Computed values

Formula  Case  Theory  Remark  Equilibrium defect charge at E_F − E_V = 0, referenced to the 4H-SiC valence band [e]  Stable charge state at the CBM of 4H-SiC [e]
O on C's site near the interface of SiO2 on the polar faces of 4H-SiC  6.2 Å into the 4H-SiC from interface 2, the C face, (000-1), of 4H-SiC against SiO2, at a site bonded to 4 Si  HISS  one site in one model; shallow levels aren't counted  2  0.00
C interstitial near the Al2O3/4H-SiC(0001) interface  Si-face (0001) 4H-SiC/a-Al2O3 interface 1, 3.1 Å on the Al2O3 side, bonded to 1 Al + 2 O in the +2 state and to 4 Al in the -4 state  TASK  one site in one model; shallow levels aren't counted; includes a wider rearrangement of the stack; the defect moves or rebonds away from this site; its depth differs with its charge  2  -4